Calculated properties

With PBEsol, we obtain for a half-Heusler ErNiSb(110) slab (8.8 Å thin film) a theoretical VBM–CBM gap of 0.00 eV.

Calculations on a neutral vacancy on the F sublattice in Rb2SiH5F (No. 107) (36-atom supercell) with PBEsol yield a total spin magnetic moment of the cell of 1 μ_B and a maximum spin magnetic moment on a single atom of 0.100 μ_B.

Calculations on a NiCu3(11-20) slab (No. 187) (5.0 Å thin film) with LDA yield a magnetic moment per atom of 0.08 Bohr magnetons per atom.

Calculations on the neutral Cu self-interstitial in Mg4NiCu2 (No. 166) (28-atom supercell) with r2SCAN yield an electronic DOS in a window of about ±0.4 eV centered on the Fermi energy of 0.363 states/eV per atom.

Calculations on a Co4ZnGa3(11-20) slab (No. 166) (6.0 Å thin film) with PBEsol yield a theoretical VBM–CBM gap of 0.00 eV.

With PBEsol, we obtain for the neutral H self-interstitial in HAlSO5 (No. 15) (32-atom supercell, referenced to the pure elements) (remark: doubtful: the cell's symmetry or starting geometry may have kept it from a lower structure) a formation enthalpy of 3.95 eV.

Calculations on a NiAu3(110) slab (No. 123) (10.2 Å thin film) with HSE06 yield a work function of 5.05 eV.

With MACE-MPA-0 (machine-learned potential), we obtain for a neutral vacancy on the Zn sublattice (next to 3 Pd and 9 Zn) in PdZn5 (No. 189) (36-atom host supercell, Pd-rich regime) a formation enthalpy of 0.37 eV.

Calculations on ordered Mg2Sn0.5Ge0.5O4 (No. 8) with r2SCAN (remark: doubtful) yield a harmonic average of the effective mass of holes over crystal directions of 2.086 m0.

Calculations on a Pd2Bi(10-10) slab (No. 189) (6.7 Å thin film) with PET-MAD-S 1.6 (machine-learned potential) yield a surface formation energy of 0.90 J/m2.

With HISS, we obtain for a HfVGa(100) slab (No. 129) (9.2 Å thin film) a work function of 3.84 eV.

With r2SCAN+rVV10, we obtain for an Y3Ru2Ni(110) slab (No. 123) (9.5 Å thin film) a surface formation energy of 1.87 J/m2.

Calculations on HfZrB4 (P6/mmm) with r2SCAN+SOC (remark: doubtful: it includes the strain energy of another functional's geometry) yield an enthalpy of formation of -1.07 eV per atom.

Calculations on the (100) surface of CaRuCoSi2 (I-4m2) (8.0 Å film) with HSE06 yield an electronic DOS in a window of about ±0.2 eV centered on the Fermi energy of 0.350 states/eV per atom.

With PBEsol, we obtain for ZnPt17Si9 (Cm) an electronic DOS in a window of about ±0.4 eV centered on the Fermi energy of 0.138 states/eV per atom.

Calculations on orthorhombic CuGeO3 (No. 51) with MACE-MPA-0 (machine-learned potential) (remark: doubtful: it includes the strain energy of another functional's geometry) yield an enthalpy of formation of -1.31 eV per atom.

With r2SCAN+SOC, we obtain for a Ba2Ca3Ag2(001) slab (No. 12) (8.8 Å thin film) an electronic DOS in a window of about ±0.2 eV centered on the Fermi energy of 0.845 states/eV per atom.

Calculations on the (110) surface of HfAuIn (I4/mmm) (7.2 Å film) with HSE12 (remark: doubtful: it includes the strain energy of another functional's geometry) yield a surface formation energy of 1.26 J/m2.

With LDA, we obtain for a (110) thin film of MnNi2Al3 (~8 Å thick, outermost Al replaced by Zn) an electronic DOS in a window of about ±0.2 eV centered on the Fermi energy of 0.651 states/eV per atom and a maximum spin magnetic moment on a single atom of 3.671 μ_B.

With r2SCAN+D3(BJ), we obtain for Ta substituting for Nb in NbWV2S8 (No. 156) (1 in every 4 substituted) an electronic DOS in a window of about ±0.4 eV centered on the Fermi energy of 0.255 states/eV per atom, a spin polarisation near the Fermi level of -39.42 %, a total spin magnetic moment of the cell of 10.73 μ_B and a maximum spin magnetic moment on a single atom of 0.976 μ_B.

Calculations on a Ba2Si(001) slab (No. 62) (10.0 Å thin film) with optB88-vdW (remark: doubtful: it includes the strain energy of another functional's geometry) yield a surface formation energy of 0.50 J/m2.

With HSE06, we obtain for Y2CuGa (No. 123) an electronic DOS in a window of about ±0.4 eV centered on the Fermi energy of 0.510 states/eV per atom.

With DD-r2SCANH, we obtain for a neutral vacancy on the S sublattice in ordered KNaS0.5Se0.5 (No. 99) (48-atom supercell) a theoretical energy separation between the highest filled and lowest empty states of 2.417 eV.

Calculations on the (111) surface of Ir3Rh (Pm-3m) (8.8 Å film) with LDA (remark: doubtful) yield an electronic DOS in a window of about ±0.2 eV centered on the Fermi energy of 1.162 states/eV per atom.

Calculations on BaBi2S6 (No. 12) with r2SCAN yield an average volume per atom of 30.2 Å^3/atom.

With PBEsol, we obtain for ordered InP0.5Sb0.5 (No. 2) an electronic DOS in a window of about ±0.4 eV centered on the Fermi energy of 0.330 states/eV per atom.

With rVV10, we obtain for an isolated sheet of ZnPS3 (No. 2) (1L) (remark: doubtful) a harmonic average of the effective mass of holes over crystal directions of 0.824 m0.

With PBEsol, we obtain for CsRhSe2 (No. 164) a lowest zone-center optical phonon frequency (negative if imaginary) of 55.19 cm-1.

With r2SCAN-L, we obtain for a neutral vacancy on the Te sublattice (site 1 of 2) in Sc4SbTe3 (No. 139) (32-atom supercell) an electronic DOS in a window of about ±0.4 eV centered on the Fermi energy of 0.714 states/eV per atom.

With PET-MAD-S 1.6 (machine-learned potential), we obtain for a Sr2Ca6Ir(111) slab (No. 225) (13.0 Å thin film) a surface formation energy of 0.37 J/m2.

Calculations on a Cu2Ge3O8(100) slab (No. 12) (14.4 Å thin film) with r2SCAN+D3(BJ) (remark: not the ground state; doubtful: it includes the strain energy of another functional's geometry) yield a surface formation energy of 0.85 J/m2.

With r2SCAN, we obtain for Mg2Cd4S5Te (No. 8) a harmonic average of the effective mass of holes over crystal directions of 0.519 m0.